DFT results

crystal & space group & theory & remark & energy of mixing from LiBaF3 and AgBaF3 in the Pm-3m structure [meV/atom] \\
\hline
LiAgBa2F6 & Fm-3m & PW91 & doubtful: the cell and its end members may not have kept one structure & -20.45 \\